DFT results

According to LAK on r2SCAN geometries, a Zn atom (bonded to 4 O; to 5 O without the defect; 2.17 Å from the defect) at an O vacancy (charge 0; the missing O was bonded to 1 In and 3 Zn; nearest metals In at 2.1 Å, Zn at 2.2 Å, Zn at 2.5 Å, Zn at 2.7 Å and Zn at 3.1 Å) in In-Zn-O in the amorphous phase (In:Zn at. ratio 1:5) (remark: such values missed their lab check; a learned potential made the glass; it may ionize in a larger cell) has a C_Q(⁶⁷Zn) of -17.9 MHz. According to r²SCAN, a Zn atom (bonded to 3 O and 1 H; to 4 O without the defect; 1.93 Å from the defect) at an O vacancy holding two H (charge 0; as two H on metals; the missing O was bonded to 2 Ga and 1 Zn; nearest metals Ga at 1.8 Å, Ga at 1.9 Å, Zn at 2.5 Å, Ga at 2.6 Å and Zn at 3.2 Å) in a-InGaZnO (In:Ga:Zn = 1:3:6) (remark: such values missed their lab check; a learned potential made the glass) has a C_Q(⁶⁷Zn) of 40.8 MHz and a quadrupolar asymmetry parameter η_Q of 0.47. At the r²SCAN level, a Zn atom (bonded to 4 O at 1.92 to 2.08 Å) in amorphous In-Ga-Zn oxide (In:Ga:Zn = 1:4:1) (defect-free, quenched sample 6) (remark: such values missed their lab check; a learned potential made the glass) shows a C_Q(⁶⁷Zn) of -23.3 MHz and a quadrupolar asymmetry parameter η_Q of 0.79. At the LAK on r2SCAN geometries level, a Zn atom (bonded to 4 O; 1.96 Å from the defect) at an O vacancy (charge +2; the missing O was bonded to 4 Zn; nearest metals Zn at 2.0 Å, Zn at 2.2 Å, Zn at 2.6 Å, Zn at 2.9 Å and Zn at 3.3 Å) in Ga-Zn-O in the amorphous phase (Ga:Zn at. ratio 1:5) (remark: such values missed their lab check; a learned potential made the glass) shows a C_Q(⁶⁷Zn) of -14.4 MHz.